DFT results

Task: estimate the r2SCAN on HSE06 geometries result for the Hf-N pair (HfAl–NO) in α-Al2O3 (charge -1, spin 1/2, about C1 symmetry, nucleus: Al with 6 O at 1.85 to 2.00 Å, 3.46 Å from the atom with the most spin).
Answer: quadrupole coupling constant C_Q(²⁷Al) -5.87 MHz and integrated spin magnetization in the atom's Voronoi volume 0.004 electrons

Task: estimate the r2SCAN on HSE06 geometries result for S on N's site next to Zn on Al's site in wurtzite AlN (space group P63mc) (charge +1, spin 1/2, about Cs symmetry, nucleus: Al with 4 N at 1.87 to 1.91 Å, 1.91 Å from the atom with the most spin, mean of 2 alike).
Answer: quadrupole coupling constant C_Q(²⁷Al) 4.79 MHz and integrated spin magnetization in the atom's Voronoi volume -0.003 electrons